[PET-OMAD-S (machine-learned potential)] tetragonal PdSc2Si2 (P4/mbm) (remark: without LO-TO splitting): ω_max(Γ) = 407 cm-1
[hybrid DFT (HSE06)] (11-20)-oriented rhombohedral MgPb3S4 surface (R-3m), thickness t = 8.1 Å: EA = 2.80 eV
[DFT (LDA)] (100)-oriented tetragonal F2HTl surface (I4/mcm), thickness t = 8.8 Å (remark: doubtful: it includes the strain energy of another functional's geometry): surface formation energy = 0.24 J m⁻²
[MACE-MPA-0 (machine-learned potential)] (100)-oriented monoclinic AsAuTe surface (C2/m), thickness t = 5.9 Å: surface formation energy = 0.12 J m⁻²
[DFT (PBEsol)] (11-20)-oriented rhombohedral AgCl3Mg surface (R-3), thickness t = 6.5 Å: EA = 3.83 eV
[PET-OMat-S+D3(BJ) (machine-learned potential)] (100)-oriented orthorhombic NbPt2ScSn2 surface (Pmn21), thickness t = 6.6 Å: surface formation energy = 1.99 J m⁻²
[DFT (r2SCAN)] (001)-oriented tetragonal HfN2Ti surface (I41/amd), thickness t = 6.5 Å: surface formation energy = 1.57 J m⁻²
[BEEF-vdW] TaRu2 (I41/amd), (001) surface, 18.0 Å film: DOS within ~0.2 eV of E_F = 0.951 states/eV per atom
[DFT (r2SCAN)] tetragonal F3Fe (I41/amd), Ru on the Fe site, on 1 of 8 sublattice sites: lattice constant a = 7.333 Å, c-axis lattice parameter = 10.36 Å, mean dopant-site bond length (CN = 6) = 1.979 Å, relative change in volume per atom = 0.765 %
[r2SCAN+D3(BJ)-ATM] (10-10)-oriented trigonal CdS3Zn2 surface (P31m), thickness t = 17.5 Å: IP = 6.17 eV
[SevenNet-l3i5 (machine-learned potential)] La2Au6Al (P-3m1): volume = 21.9 A^3/atom
[r2SCAN+rVV10] tetragonal AlRh2Ta (I4/mmm): DOS within ~0.2 eV of E_F = 0.397 states/eV per atom, average electron speed at the Fermi level = 3.562 10⁵ m/s
[r2SCAN+rVV10] (001)-oriented tetragonal CaCo4Sn6 surface (I-42m), thickness t = 9.3 Å: E_vac − E_F = 4.73 eV
[hybrid DFT (HSE06)] (10-10)-oriented trigonal BaCuO2 surface (P3121), thickness t = 11.4 Å: DOS within ~0.2 eV of E_F = 0.285 states/eV per atom
[DFT (r2SCAN)] MgZn3S2Se2 (R3m), neutral Zn interstitial, 32-atom cell: maximum host-atom displacement Δr_max = 0.321 Å
[hybrid DFT (HSE06)] RbNa2AuO2 (Pnnm), (001) surface, 10.1 Å film: EA = 1.73 eV